First-principles data

Calculations on Sr₂BiRuO₆ in P2₁/c with DFT (r2SCAN) yield a CBM effective mass of 0.67 m0.